the gas-phase dissociative electron attachment e⁻ + HfI(NMe2) → HfI⁻ + NMe2 was studied in B2GP-PLYP-D3(BJ)//ωB97X-D3(BJ) (remark: not checked against measurements), where its 0 K thermochemical threshold energy equals 3.50 eV.

the gas-phase dissociative ionization e⁻ + TaF4(NHMe) → TaF4 + NHMe⁺ (rearranged) + 2 e⁻ was studied in B2GP-PLYP-D3(BJ)//ωB97X-D3(BJ) (remark: not checked against measurements), where its 0 K thermochemical threshold energy equals 10.08 eV.

Within B2GP-PLYP-D3(BJ)//ωB97X-D3(BJ), the gas-phase electron-impact dissociative ionization e + ZrCl3I → ZrCl3⁺ + I + 2e (remark: not checked against measurements) is found to have a 0 K thermochemical threshold energy of 11.39 eV.

dissociative electron ionisation of an isolated GeCl(NH2)3 molecule into GeCl(NH2)2⁺, neutral NH2 and 2 outgoing electrons was studied in r²SCAN-D4//ωB97X-D3(BJ) (remark: not checked against measurements), where its 0 K thermochemical threshold energy equals 10.38 eV.

Within r²SCAN-D4//ωB97X-D3(BJ), the gas-phase dissociative electron attachment e⁻ + Ta(NtBu)(OH) → Ta(NtBu)⁻ + OH (remark: not checked against measurements) is found to have a 0 K thermochemical threshold energy of 4.64 eV.

Within r²SCAN-D4//ωB97X-D3(BJ), the gas-phase ion-pair formation e⁻ + Al(vinyl)Cl → Al(vinyl)⁺ + Cl⁻ + e⁻ (remark: not checked against measurements) is found to have a 0 K thermochemical threshold energy of 7.92 eV.

the reaction GaCl3(C2H4)(g) + e⁻ → GaCl2(C2H4)⁻(g, weakly bound fragment complex) + Cl(g) was studied in B2GP-PLYP-D3(BJ)//ωB97X-D3(BJ) (remark: not checked against measurements), where its 0 K thermochemical threshold energy equals 1.39 eV.

the gas-phase dissociative ionization e⁻ + Mo(NtBu)2Br2 → Mo(NtBu)2Br⁺ + Br + 2 e⁻ was studied in ωB97M-V//ωB97X-D3(BJ) (remark: not checked against measurements), where its 0 K thermochemical threshold energy equals 10.78 eV.

the gas-phase ion-pair formation e⁻ + CFCl2I → CFCl2⁺ + I⁻ + e⁻ was studied in B2GP-PLYP-D3(BJ)//ωB97X-D3(BJ) (remark: not checked against measurements), where its 0 K thermochemical threshold energy equals 7.08 eV.

Within PBE0-D3(BJ)//ωB97X-D3(BJ), the reaction Ta(SH)2(g) + e⁻ → Ta(SH)(g) + SH⁺(g) + 2e⁻ (remark: not checked against measurements; a ground state's spin is unsure) is found to have a 0 K thermochemical threshold energy of 14.35 eV.

Within r²SCAN-D4//ωB97X-D3(BJ), the gas-phase dissociative electron attachment e⁻ + ZrCl3(OtBu) → ZrCl3 + OtBu⁻ (remark: not checked against measurements) is found to have a 0 K thermochemical threshold energy of 3.30 eV.

Within r²SCAN-D4//ωB97X-D3(BJ), the gas-phase dissociative ionization e⁻ + MoO2Cl(OtBu) → MoO2Cl + OtBu⁺ (rearranged) + 2 e⁻ (remark: not checked against measurements) is found to have a 0 K thermochemical threshold energy of 10.31 eV.